## a-InGaZnO (In:Ga:Zn = 1:4:1), H atom (neighbours Ga at 1.66 Å (which has 4 O), Zn at 1.91 Å (5 O); nearest O at 2.47 and 2.56 Å) at interstitial H (charge -1; as H on metal; nearest metals Ga at 1.7 Å, Zn at 1.9 Å, Ga at 2.5 Å, Ga at 2.6 Å and Ga at 3.2 Å)
HSE06 on r²SCAN geometries results
remark: such values missed their lab check, which had only other elements; a learned potential made the glass; usually not the lowest form at this charge
²H quadrupole coupling constant C_Q: 0.058 MHz
asymmetry parameter η of the electric field gradient tensor: 0.08

## the reaction Cu(P(CH3)3)Cp(g) + 25/2 O3(g) → Cu(s) + P(CH3)3(g) + 5 CO2(g) + 25/2 O2(g) + 5/2 H2O(g)
CCSD(T) with measured sublimation enthalpies results
enthalpy change of the reaction at 298 K: -47.17 eV